Simulation summary

[DFT (r2SCAN)] NbIrSi (space group Imma): calculated energy gap = 0.00 eV
[DFT (PBEsol)] La3LuBiSb3 (space group Amm2), +1.5% (001) biaxial strain: calculated energy gap = 0.00 eV
[DFT (PBEsol)] Ta8Pt (space group I4/mmm): calculated energy gap = 0.00 eV
[mBJ] Be2Zn2STe3 (space group Pmm2), under 1 GPa: calculated energy gap = 2.35 eV
[rev-vdW-DF2] TiPt2S5Se (space group P3m1), +1% (0001) biaxial strain: calculated energy gap = 0.00 eV
[rev-vdW-DF2] CdCu2ZnO4 (space group Imm2): calculated energy gap = 0.00 eV
[PBEsol+DMFT] Ti4MnSe8 (space group R-3m): calculated energy gap = 0.00 eV
[SOGGA11-X] Ag2ZnSnS4 (space group P-42c): calculated energy gap = 3.30 eV
[HSE06+D3] InGaAlTe3 (space group Cm): calculated energy gap = 1.83 eV
[hybrid DFT (HSE06)] KInP2S7 (space group C2), under 1 GPa: calculated energy gap = 3.22 eV
[hybrid DFT (HSE06)] ScAlTa2O8 (space group P2), lattice parameters set to LuAlTa2O8 values: calculated energy gap = 5.02 eV
[DFT (PBEsol)] CuCoF4 (space group Immm): calculated energy gap = 0.00 eV